Calculated properties

CaNiO2 (P4/mmm)
functional: r2SCAN
magnetic moment: 0.00 μB per atom

Sr2YFeO6 (Fm-3m)
functional: r2SCAN
magnetic moment: 0.30 μB per atom

Au₂Co₃Mn₂NNi (Fmm2, #42), (001) in-plane biaxial strain of -0.75%
functional: HSE06
magnetic moment: 1.60 μB per atom

C12H14MnN4O14 (P-1), at 1 GPa
functional: PBE0-1/3
magnetic moment: 0.11 μB per atom

FePdPt₄ (P4/mmm, #123), two-up, one-down spin sequence
functional: PBEsol
remark: doubtful
magnetic moment: 0.19 μB per atom

Cr₂FeO₈Sr (P3̄m1, #164), -1% uniaxial strain parallel to [112̄0]
functional: mTASK
magnetic moment: 0.33 μB per atom

MnPd₅ (Amm2, #38), +0.75% uniaxial strain parallel to [100]
functional: r2SCAN
magnetic moment: 0.00 μB per atom

MnNi₂PtW₂ (P4mm, #99), (100) in-plane biaxial strain of +1.6%
functional: SOGGA
magnetic moment: 0.00 μB per atom

RuFeCo4 (Pmmm)
functional: PBEsol
magnetic moment: 1.21 μB per atom

Cl₄MgMn (P2/m, #10)
functional: r2SCAN+rVV10
magnetic moment: 0.83 μB per atom

F₆In₂MnZn (Fm3̄m, #225), uniaxial ε_[110] = -3%, ε⊥ = 0
functional: r2SCAN
magnetic moment: 0.50 μB per atom

CoPt4Ni3 (I4/mmm), at 4.5 GPa
functional: TPSS
magnetic moment: 0.69 μB per atom